Calculated properties

a mean-field microkinetic model on rev-vdW-DF2 (worse than guessing on published processes) gives thermal ALD of Ru on Ru(10-11) from Ru(EtCp)2, then HCOOH (doses: 10 Pa for 2 s then 100 Pa for 10 s, with 5 s purges) (remark: this model missed its lab check; the model has no sink for the precursor's carbon, so any that stays limits growth; self-limited growth) a net Ru deposition per ALD cycle at 400 °C of 0.95 atoms/nm². r²SCAN predicts that an O atom (bonded to 2 In and 2 Zn; 2.72 Å from the defect) at an O vacancy holding two H (charge +2; as one H on metal and a hydroxyl; the missing O was bonded to 4 In; nearest metals In at 1.9 Å, In at 2.4 Å, In at 2.5 Å, In at 2.9 Å and Zn at 3.5 Å) in amorphous In-Zn mixed oxide with a molar In-to-Zn ratio of 2:1 (remark: not checked against measurements; a learned potential made the glass; without the cell's charged background, about 0.2 eV higher per unit of positive charge; with the core hole its sign may differ) has an initial-state O 1s core-level binding energy shift relative to the O average in the defect-free film of 0.25 eV and an initial-state contribution to the O 1s binding energy shift, referenced to the same atom with no defect present of 0.13 eV. GGA-PBEsol gives the band of the Si-O stretch of OH bonded to Si (the lower in wavenumber of 2 such; one mode per cell) at the reacting site after the step O-H* + SiMe3(NMe2) → O-SiMe2(NMe2)* + CH4 on amorphous SiO<sub>2</sub> with 4.1 OH/nm² (cell area 1.5 nm²) (remark: not checked against measurements; one small patch, and a learned potential made the glass; the product may have lower forms; rough, from few k-points) an absolute IR intensity A per cell (E ∥ surface, both directions summed) of 160 km/mol. HSE06 on r²SCAN+rVV10 geometries gives (In, Mo) co-doped rutile TiO<sub>2</sub> with 2 In and 1 Mo on Ti sites in 16 formula units (relaxed to zero stress, lowest-energy configuration sampled, SG P1) (remark: not checked against measurements; the rutile cell can't hold a distortion that may lower it) a calculated VBM–CBM gap of 3.11 eV.